First-principles data

Within r2SCAN+rVV10, RbTlSiS₃ (C2/m) is found to have a V/N of 27.7 Å³/atom. Within DFT-r2SCAN, YZnAl (P6̄m2) is found to have an average Y Bader charge of 1.55 e, an average Zn Bader charge of -1.54 e and an average Al Bader charge of -0.01 e.